{"formula": "a-InGaZnO₄ cooled at a rate of 270 × 10¹² K/s", "case": "Zn atom (bonded to 5 O at 2.05 to 2.11 Å), pristine structure from quench run 7", "xc": "r2SCAN with semicore states", "remark": "such values missed their lab check; a learned potential made the glass", "⁶⁷Zn NMR quadrupolar coupling parameter C_Q [MHz]": 15.0}